First-principles data

With r2SCAN+rVV10, we obtain for P21/m Bi2In4S9(101) on P21/m In6S7(101) a work of separation of 0.50 J m⁻², a shortest interatomic distance across the interface of 2.64 Å and an interface dipole (ID) of -0.65 eV.
With r2SCAN+rVV10, we obtain for Ba$_2$PdF$_6$ (111) covered by Bi$_2$O$_2$Te (112) a work of separation of 0.66 J m⁻², a shortest interatomic distance across the interface of 2.25 Å and an interface dipole (ID) of 2.00 eV.
With r2SCAN+rVV10, we obtain for Fm-3m HfO2(110), distorted by relaxation, on Fm-3m TiC(100) (remark: this method missed its lab check) a film material's bulk k-value (static, out-of-plane) of 31.9 and an electronic contribution to the film material's bulk dielectric constant along the normal of 4.93.
Calculations on Ba$_2$In$_2$O$_5$ (100)/Si (100) with r2SCAN+rVV10 with HSE06 band edges yield a band offset VBM(Ba$_2$In$_2$O$_5$) − VBM(Si) of -1.66 eV and a band offset CBM(Ba$_2$In$_2$O$_5$) − CBM(Si) of -0.59 eV.